DFT results

alpha-alumina, Rh_Al defect, charge +1, spin 1/2, about C1 symmetry, nucleus: O with 3 Al at 1.86 to 2.00 Å and 1 Rh at 1.95 Å, 1.95 Å from the atom with the most spin / HSE / oxygen-17 hyperfine interaction tensor eigenvalue closest to zero 2.26 MHz / ¹⁷O principal hyperfine coupling constant (middle by magnitude) 4.68 MHz / largest-magnitude principal value of the ¹⁷O hyperfine tensor -24.1 MHz / core-polarisation term of the isotropic ¹⁷O HFCC 5.81 MHz
non-crystalline SiC hydrogenated to 42 at.% H (cell formula Si40C44H60), reaction Si-Si + CH3OH → Si-OCH3 + H-Si of one molecule with one Si-Si bond, at one 2.47 Å bond picked as typical, with the attacked Si bonded to 3 C and 1 Si, and the leaving Si to 3 C and 1 Si at angles of 94°, 119° and 126° to the bond, at the transition state / r2SCAN+rVV10 (remark: the glass is a bond-switching model) / ν_imag (rest of the glass frozen) 940 cm-1 / d(Si_attacked–Si_leaving) 2.94 angstrom / separation between the Si under attack and the incoming molecule's O 2.10 angstrom / O(molecule)–H(transferred) distance 1.19 angstrom / separation between the departing silicon and the hydrogen being transferred 1.74 angstrom
reaction Al(CH3CH(CH2)CH3)3* → Al(CH3CH(CH2)CH3)2* + CH3CH(CH2)CH3* on Al/Cu-terminated θ-CuAl2(101) / harmonic transition-state theory on optB88-vdW//rev-vdW-DF2 (remark: the same calculation in rev-vdW-DF2 missed its lab check on barriers) / 200 °C forward rate constant, log10(k/s⁻¹) 10.8 / 300 °C forward rate constant, log10(k/s⁻¹) 10.9 / 400 °C forward rate constant, log10(k/s⁻¹) 11.1 / log10 of the reverse rate constant in s⁻¹ at 300 °C, per site at unit coverages 5.9 / log₁₀ of the surface reaction probability per collision from the gas phase at 300 °C 0.0
reaction MoO2Cl2* → MoO2Cl* + Cl* on Si-terminated tetragonal MoSi2(112) precovered with 4.0 N(CH3)2 per nm², 1.24 nm² cell / optB88-vdW//rev-vdW-DF2 (remark: the same calculation in rev-vdW-DF2 missed its lab check on clean surfaces' barriers; the saddle has no imaginary mode on a rigid slab; the surface itself rearranges) / ΔETS relative to the clean surface (gas-phase reference for both) 0.14 eV
amorphous Ga-Zn-O with Ga:Zn = 5:1, O atom (bonded to 2 Ga and 1 Zn; 3.47 Å from the defect) at interstitial H (charge -1; as a hydroxyl; nearest metals Ga at 2.3 Å, Ga at 2.4 Å, Ga at 2.6 Å, Ga at 2.7 Å and Zn at 3.1 Å) / HSE06 on r2SCAN geometries (remark: such values missed their lab check; a learned potential made the glass; metals trap two of the electrons) / ¹⁷O NMR quadrupolar coupling parameter C_Q 6.37 MHz
hexagonal cadmium sulfide, Bi_Cd defect / r2SCAN+rVV10 / unpaired electron count at charge +1 0.0 / unpaired electron count at charge 0 1
Ir(CH2CHCHCH2)Cp adsorbed on Ir(211) precovered with 7.7 NH per nm², 1.82 nm² cell / RPBE//rev-vdW-DF2 (remark: the same calculation in rev-vdW-DF2 missed its lab check on clean surfaces) / formation energy (against Ir(CH2CHCHCH2)Cp(g)) 0.72 eV / adsorption energy penalty vs. the clean surface (positive = weaker binding) 2.56 eV
SiH(CH3)3* → SiH(CH3)2* + CH3* on Mo(110) precovered with 10.7 Si atoms/nm², 1.12 nm² cell / optB88-vdW//rev-vdW-DF2 (remark: the same calculation in rev-vdW-DF2 missed its lab check on clean surfaces' barriers) / intrinsic activation energy of the surface step, from the adsorbed reactant 1.39 eV / energy of the activated complex relative to the reactant in the gas phase 0.82 eV